Simulation summary

## CsAsP2Se7 (space group C2)
r2SCAN+rVV10 results
energy above hull: 4 meV/atom
cohesive energy: 3.07 eV/atom
density: 4.26 g/cm³

## BiHgInS4 (space group Imma)
r2SCAN+rVV10 results
energy above hull: 52 meV/atom
cohesive energy: 3.08 eV/atom
density: 6.21 g/cm³
formation energy with spin-orbit coupling: -0.427 eV/atom